Calculated properties

Within r2SCAN ΔSCF on r2SCAN+rVV10 geometries, a surface Ti atom (bonded to 5 N, and to N of the adsorbate; level with the adsorbate-free surface's top heavy atom; one of 3 alike) beside the adsorbed product of the step W(NtBu)2(NMe2)2 → W(NtBu)2(NMe2)* + NMe2* on bare TiN(100) (coverage 0.86 per nm²) (remark: its lab check passed, but had no case like this; the product may have lower forms) is found to have a Ti 2p3/2 CLS relative to the substrate component of 0.24 eV, an initial-state component of the Ti 2p3/2 binding energy shift with respect to the substrate line of 0.28 eV and a relaxation contribution to the Ti 2p3/2 chemical shift with respect to the substrate peak of -0.04 eV.
A surface Ti atom (bonded to 5 O, and to O of the adsorbate; 1.4 Å below the adsorbate-free surface's top heavy atom) beside the adsorbed product of the step O-TiF3* + H2O → O-TiF2(OH)* + HF (earlier: TiF4 binds at O-H and loses F as HF) on hydroxylated (001) surface of anatase TiO$_{2}$ with 4.7 terminal OH groups per nm² (surface coverage 0.78 nm⁻²) was studied in r2SCAN ΔSCF on r2SCAN+rVV10 geometries (remark: its lab check passed, but had no case like this; the real surface's full reconstruction is left out; the product may have lower forms; less sure for a transition metal in a compound), where its Ti 2p3/2 CLS relative to the substrate component equals -0.07 eV, its initial-state component of the Ti 2p3/2 binding energy shift with respect to the substrate line equals -0.19 eV and its relaxation contribution to the Ti 2p3/2 chemical shift with respect to the substrate peak equals 0.12 eV.